| crystal | symmetry | theory | result |
|---|---|---|---|
| Ga7 Ir2 Y3 | Cmmm | r2SCAN | states at the Fermi level per eV per atom of its element (Y 4d) 0.59; states at the Fermi level per eV per atom of its element (Ir 5d) 0.47; states at the Fermi level per eV per atom of its element (Ga 4s) 0.027; states at the Fermi level per eV per atom of its element (Ga 4p) 0.30 |
| O6 Sc1 Sr2 Zr1 | C2/m | r2SCAN | nearest neighbours (Zr–O) 2.08 Å; nearest neighbours (Sc–O) 2.09 Å; nearest neighbours (Sr–O) 2.52 Å |
| Ba2 Mg1 Np1 O6 | Fm-3m | r²SCAN+U | field gradient Vzz (Ba) 0.00 ×10²¹ V/m²; field gradient Vzz (Mg) 0.00 ×10²¹ V/m²; field gradient Vzz (O) 2.07 ×10²¹ V/m²; field gradient's asymmetry (O) 0.00; quadrupole coupling size (O) 1.28 MHz; highest NQR line (O) 0.384 MHz |
| Au1 Cu8 | I4/mmm | r2SCAN | nearest neighbours (Cu–Cu) 2.48 Å; nearest neighbours (Cu–Au) 2.63 Å |